DFT results

At the r2SCAN level, pyrite-type iridium oxide shows a min. plasma freq. over all directions of 3.12 eV, an intraband plasma frequency maximised over crystal directions of 3.12 eV, an unscreened plasma frequency along a of 3.12 eV, a plasma frequency for light polarized along b of 3.12 eV, a Drude plasma frequency for E ∥ c of 3.12 eV and a square root of the Fermi-surface average of v_F² of 2.77 10⁵ m/s.
According to r2SCAN, hexagonal Y166 (space group P6/mmm, no. 191) has a min. plasma freq. over all directions of 3.25 eV, an intraband plasma frequency maximised over crystal directions of 3.92 eV, an unscreened plasma frequency along a of 3.92 eV, a plasma frequency for light polarized along b of 3.92 eV, a Drude plasma frequency for E ∥ c of 3.25 eV and a square root of the Fermi-surface average of v_F² of 4.28 10⁵ m/s.
At the r2SCAN level, trigonal Zr₂TiN₃ (space group P3̄m1, no. 164) shows a min. plasma freq. over all directions of 6.71 eV, an intraband plasma frequency maximised over crystal directions of 7.30 eV, a square root of the Fermi-surface average of v_F² of 7.63 10⁵ m/s, a ρλ product of 8.3 10⁻¹⁶ Ω m², a ρ × λ (best axis) of 7.9 10⁻¹⁶ Ω m² and a ρ × λ (worst-case axis) of 8.5 10⁻¹⁶ Ω m².
At the r2SCAN level, tetragonal MoZnAl₂ (space group I4/mmm, no. 139) shows a min. plasma freq. over all directions of 2.02 eV, an intraband plasma frequency maximised over crystal directions of 2.07 eV, an unscreened plasma frequency along a of 2.07 eV, a plasma frequency for light polarized along b of 2.07 eV, a Drude plasma frequency for E ∥ c of 2.02 eV and a square root of the Fermi-surface average of v_F² of 5.82 10⁵ m/s.
At the r2SCAN level, hexagonal MnNiGa (space group P63/mmc) shows a min. plasma freq. over all directions of 5.90 eV, an intraband plasma frequency maximised over crystal directions of 6.18 eV, an unscreened plasma frequency along a of 5.90 eV, a plasma frequency for light polarized along b of 5.90 eV, a Drude plasma frequency for E ∥ c of 6.18 eV and a square root of the Fermi-surface average of v_F² of 6.73 10⁵ m/s.
According to r2SCAN, orthorhombic ScHfSi₂ (space group Amm2, no. 38) has a min. plasma freq. over all directions of 2.73 eV, an intraband plasma frequency maximised over crystal directions of 4.59 eV, an unscreened plasma frequency along a of 4.59 eV, a plasma frequency for light polarized along b of 2.73 eV, a Drude plasma frequency for E ∥ c of 2.94 eV and a square root of the Fermi-surface average of v_F² of 4.74 10⁵ m/s.
According to r2SCAN, orthorhombic NbSi (space group Cmcm, no. 63) has a min. plasma freq. over all directions of 4.70 eV, an intraband plasma frequency maximised over crystal directions of 6.71 eV, an unscreened plasma frequency along a of 4.70 eV, a plasma frequency for light polarized along b of 4.84 eV, a Drude plasma frequency for E ∥ c of 6.71 eV and a square root of the Fermi-surface average of v_F² of 5.85 10⁵ m/s.
At the r2SCAN level, Mn3Ge5 (space group P-4n2) shows a min. plasma freq. over all directions of 1.86 eV, an intraband plasma frequency maximised over crystal directions of 2.38 eV, an unscreened plasma frequency along a of 1.86 eV, a plasma frequency for light polarized along b of 1.86 eV, a Drude plasma frequency for E ∥ c of 2.38 eV and a square root of the Fermi-surface average of v_F² of 2.01 10⁵ m/s.
At the r2SCAN level, breithauptite (nickel antimonide) (space group P6₃/mmc, no. 194) shows a min. plasma freq. over all directions of 6.26 eV, an intraband plasma frequency maximised over crystal directions of 6.56 eV, an unscreened plasma frequency along a of 6.56 eV, a plasma frequency for light polarized along b of 6.56 eV, a Drude plasma frequency for E ∥ c of 6.26 eV and a square root of the Fermi-surface average of v_F² of 8.15 10⁵ m/s.
At the r2SCAN level, anti-CdI2-type dititanium oxide shows a min. plasma freq. over all directions of 3.19 eV, an intraband plasma frequency maximised over crystal directions of 4.77 eV, an unscreened plasma frequency along a of 3.19 eV, a plasma frequency for light polarized along b of 3.19 eV, a Drude plasma frequency for E ∥ c of 4.77 eV and a square root of the Fermi-surface average of v_F² of 4.65 10⁵ m/s.
At the r2SCAN level, tetragonal LaIrSi₃ (space group I4mm, no. 107) shows a min. plasma freq. over all directions of 4.00 eV, an intraband plasma frequency maximised over crystal directions of 4.07 eV, an unscreened plasma frequency along a of 4.00 eV, a plasma frequency for light polarized along b of 4.00 eV, a Drude plasma frequency for E ∥ c of 4.07 eV and a square root of the Fermi-surface average of v_F² of 6.03 10⁵ m/s.
According to r2SCAN, orthorhombic HfTi₂C₃ (space group Immm, no. 71) has a min. plasma freq. over all directions of 3.62 eV, an intraband plasma frequency maximised over crystal directions of 3.66 eV, a square root of the Fermi-surface average of v_F² of 6.52 10⁵ m/s, a ρλ product of 25.4 10⁻¹⁶ Ω m², a ρ × λ (best axis) of 24.9 10⁻¹⁶ Ω m² and a ρ × λ (worst-case axis) of 25.8 10⁻¹⁶ Ω m².
According to r2SCAN, orthorhombic nickel monosilicide (space group Pmmn, no. 59) has a min. plasma freq. over all directions of 4.79 eV, an intraband plasma frequency maximised over crystal directions of 5.40 eV, an unscreened plasma frequency along a of 4.92 eV, a plasma frequency for light polarized along b of 4.79 eV, a Drude plasma frequency for E ∥ c of 5.40 eV and a square root of the Fermi-surface average of v_F² of 6.60 10⁵ m/s.
At the r2SCAN level, cubic ScHf₆N₈ (space group Fm3̄m, no. 225) shows a min. plasma freq. over all directions of 5.43 eV, an intraband plasma frequency maximised over crystal directions of 5.43 eV, an unscreened plasma frequency along a of 5.43 eV, a plasma frequency for light polarized along b of 5.43 eV, a Drude plasma frequency for E ∥ c of 5.43 eV and a square root of the Fermi-surface average of v_F² of 10.14 10⁵ m/s.
According to r2SCAN, tetragonal WSi2 (space group I4/mmm) has a min. plasma freq. over all directions of 2.62 eV, an intraband plasma frequency maximised over crystal directions of 2.95 eV, an unscreened plasma frequency along a of 2.62 eV, a plasma frequency for light polarized along b of 2.62 eV, a Drude plasma frequency for E ∥ c of 2.95 eV and a square root of the Fermi-surface average of v_F² of 7.77 10⁵ m/s.